Calculated properties

According to sX-LDA, Mg2Zn3CdSe4Te2 (P1, No. 1) has a calculated band gap of 2.07 eV.
According to HSE06 hybrid DFT, GdCuO2 (P63/mmc) (at 3 GPa) has a largest spin moment on one atom of 6.930 μB.